- single Nb-for-Ni substitution (site depth 0.7 Å) in Ni-terminated δ-Ni<sub>2</sub>Si(100), crystal axes b, a, c in order of increasing length: RPBE on rescaled rev-vdW-DF2 geometries (remark: the same calculation in rev-vdW-DF2 missed its lab check on pure metals; a host atom moved far off its site; reference state: a whole plane shifted sideways, so it may depend on the slab's size) E<sub>seg</sub> (vs. equivalent site 3.8 Å deep, negative when this site is preferred) 0.15 eV
- the reaction H2* → 2 H* on Ir(211) precovered with 2.2 acac per nm², 1.82 nm² cell, acac: acetylacetonate: optB88-vdW//rev-vdW-DF2 (remark: not checked against measurements; it may split as it lands) energy change of the surface reaction, each species adsorbed on its own -0.69 eV
- the aqueous cleavage of the Si-O bond of Si(OSiH3)(OH)2-OSiH3 (a cluster model of SiO2) by H3PO4 with H3O⁺, 3 further explicit waters, etchant at 1 mol/L, its parts already together, associative path: ωB97M-V/C-PCM//B3LYP-D4 (remark: this method missed its lab check; in ωB97M-V/SMD it lies below a neighboring minimum, so is no barrier from that side) ΔG‡ for Si-O bond cleavage via TS3 measured from the separated reactants at 25 °C 74.9 kJ/mol
- an O vacancy in amorphous In-Zn oxide (In:Zn = 2:1), 168-atom sample no. 3, Fermi level at the conduction band minimum, against ½O2: HISS (remark: a learned potential made the glass; not checked against measurements; corrected for the glass's own relaxation) lowest defect formation energy over all sites, charge state +2 2.03 eV